r²SCAN + spin-orbit coupling predicts that electrons as charge carriers in Hf(AsO4)F (space group C2/m, No. 12) has a Seebeck coefficient (1e+18 cm⁻³ doping, 900 K) of -744 μV K⁻¹, a Seebeck coefficient (1e+19 cm⁻³ doping, 900 K) of -546 μV K⁻¹, a Seebeck coefficient (1e+20 cm⁻³ doping, 900 K) of -349 μV K⁻¹ and a Seebeck coefficient (1e+21 cm⁻³ doping, 900 K) of -161 μV K⁻¹.
r²SCAN+U gives Ca6Ni5O15 (space group P21, No. 4) a phonon cutoff frequency of 684 cm⁻¹, a phonon band centre of 361 cm⁻¹, a TD derived from the average phonon frequency of 692 K, a widest phononic band gap of 7 cm⁻¹, a vibrational zero-point energy of 67.1 meV per atom and a mass-specific isochoric heat capacity at 298 K of 0.640 J/(g K).
HSE06 + spin-orbit coupling predicts that p-type conduction in hafnium zirconate (space group P21, No. 4) has a Seebeck coefficient (1e+18 cm⁻³ doping, 300 K) of 625 μV K⁻¹, a Seebeck coefficient (1e+19 cm⁻³ doping, 300 K) of 428 μV K⁻¹, a Seebeck coefficient (1e+20 cm⁻³ doping, 300 K) of 242 μV K⁻¹ and a Seebeck coefficient (1e+21 cm⁻³ doping, 300 K) of 113 μV K⁻¹.
r²SCAN+rVV10 gives FeC6H2O4N2·2H2O (space group P-1, No. 2) a 1D u_rms(Fe) at 0 K of 0.049 Å, a 1D u_rms(C) at 0 K of 0.059 Å, a 1D u_rms(O) at 0 K of 0.070 Å, a 1D u_rms(N) at 0 K of 0.058 Å and a 1D u_rms(H) at 0 K of 0.134 Å.